Simulation summary

At the DFT-r2SCAN level, Ca4BN3H2 (space group R-3m) shows a mean atomic volume of 16 Å^3/atom.